DFT results

With HSE06 hybrid DFT, we obtain for MgPb3TeS2Se (space group P1) (remark: doubtful: it includes the strain energy of another functional's geometry) an energy of mixing from MgPb3S3Se and MgPb3Te3Se in the Cm structure of 39.28 meV/atom.